1. AuRhRuNb (Pmmm, no. 47): r2SCAN volume 15 Å³ per atom